Computed values

Calculations on RbCdIrBr4Cl2 (C2) (under biaxial strain of +2.4% in the (100) plane) with optB88-vdW yield a cell volume per atom of 33 A^3/atom.

With DFT-HSE06, we obtain for Pt5In (C2/m) a cell volume per atom of 16 A^3/atom.

With DFT-PBEsol, we obtain for InAl2N3 (P-3m1) (at 6 gigapascals) a cell volume per atom of 9 A^3/atom.

With GFN1-xTB (tight binding), we obtain for Ge6SiC (P3m1) a cell volume per atom of 21 A^3/atom.

With r²SCAN+rVV10, we obtain for SnPtS2Se2 (P-3m1) a cell volume per atom of 23 A^3/atom.

With PET-MAD-S 1.6 (machine-learned potential), we obtain for HfTiMoCu (Imm2) a cell volume per atom of 16 A^3/atom.

Calculations on CaGeP2 (I-42d) with DFT-r2SCAN yield a cell volume per atom of 23 A^3/atom.

Calculations on SrNi2Zn3 (P6/mmm) with MS0 yield a cell volume per atom of 16 A^3/atom.

With r²SCAN0, we obtain for ordered Ga0.8In0.2Sb (Imm2) a cell volume per atom of 29 A^3/atom.

With PET-OMat-S (machine-learned potential), we obtain for Cs3PO2S2 (Imm2) a cell volume per atom of 31 A^3/atom.

With PET-OMat-S+D3(BJ) (machine-learned potential), we obtain for HgP2 (Pna21) a cell volume per atom of 23 A^3/atom.

Calculations on In6P4AsSb (P3m1) with PET-OMAD-S (machine-learned potential) yield a cell volume per atom of 27 A^3/atom.